{"compound": "HfC", "space_group": "Fm-3m", "system": "Ni dissolved, chemical-potential range limited by precipitation of the pure elements or by vacancies forming spontaneously, without other compounds as competing phases", "method": "r2SCAN", "remark": "not checked against measurements", "activation energy for interstitial diffusion at equilibrium under Hf-rich conditions, referenced to the most stable site [eV]": 3.99, "activation energy for interstitial diffusion at equilibrium under C-rich conditions, referenced to the most stable site [eV]": 2.54}
{"compound": "Ni2Si", "space_group": "Pnma", "system": "Be dissolved, chemical-potential range limited by precipitation of the pure elements or by vacancies forming spontaneously, without other compounds as competing phases", "method": "r2SCAN", "remark": "not checked against measurements", "activation energy for interstitial diffusion at equilibrium under Ni-rich conditions, referenced to the most stable site [eV]": 3.98, "activation energy for interstitial diffusion at equilibrium under Si-rich conditions, referenced to the most stable site [eV]": 2.82}
{"compound": "TaN", "space_group": "P-62m", "system": "Cu dissolved, chemical-potential range limited by precipitation of the pure elements or by vacancies forming spontaneously, without other compounds as competing phases", "method": "RPBE on r²SCAN geometries", "remark": "not checked against measurements; may not be converged with the cell's size; this route is in doubt", "activation energy for interstitial diffusion at equilibrium under Ta-rich conditions, referenced to the most stable site [eV]": 5.74, "activation energy for interstitial diffusion at equilibrium under N-rich conditions, referenced to the most stable site [eV]": 7.71}
{"compound": "RhSi", "space_group": "Pnma", "system": "Li dissolved, chemical-potential range limited by precipitation of the pure elements or by vacancies forming spontaneously, without other compounds as competing phases", "method": "r2SCAN", "remark": "not checked against measurements", "activation energy for interstitial diffusion at equilibrium under Rh-rich conditions, referenced to the most stable site [eV]": 2.26, "activation energy for interstitial diffusion at equilibrium under Si-rich conditions, referenced to the most stable site [eV]": 2.22}
{"compound": "ZrSi2", "space_group": "Cmcm", "system": "dissolved Ta, rich limits set by the pure elements or spontaneous vacancies, ignoring other compounds", "method": "r2SCAN", "remark": "not checked against measurements", "activation energy for interstitial diffusion at equilibrium under Zr-rich conditions, referenced to the most stable site [eV]": 3.91, "activation energy for interstitial diffusion at equilibrium under Si-rich conditions, referenced to the most stable site [eV]": 5.33}
{"compound": "Ta4N5", "space_group": "I4/m", "system": "Sc dissolved, chemical-potential range limited by precipitation of the pure elements or by vacancies forming spontaneously, without other compounds as competing phases", "method": "optB86b-vdW on r²SCAN geometries", "remark": "not checked against measurements; this route is in doubt", "activation energy for interstitial diffusion at equilibrium under Ta-rich conditions, referenced to the most stable site [eV]": 5.37, "activation energy for interstitial diffusion at equilibrium under N-rich conditions, referenced to the most stable site [eV]": 7.83}
{"compound": "TiSi2", "space_group": "Cmcm", "system": "dissolved Re, rich limits set by the pure elements or spontaneous vacancies, ignoring other compounds", "method": "r2SCAN", "remark": "not checked against measurements", "activation energy for interstitial diffusion at equilibrium under Ti-rich conditions, referenced to the most stable site [eV]": 5.24, "activation energy for interstitial diffusion at equilibrium under Si-rich conditions, referenced to the most stable site [eV]": 5.06}
{"compound": "Mo2C", "space_group": "Pbcn", "system": "dissolved Ir, rich limits set by the pure elements or spontaneous vacancies, ignoring other compounds", "method": "PBEsol on r²SCAN geometries", "remark": "not checked against measurements; a lower, disordered structure isn't counted; this route is in doubt", "activation energy for interstitial diffusion at equilibrium under Mo-rich conditions, referenced to the most stable site [eV]": 5.17, "activation energy for interstitial diffusion at equilibrium under C-rich conditions, referenced to the most stable site [eV]": 5.47}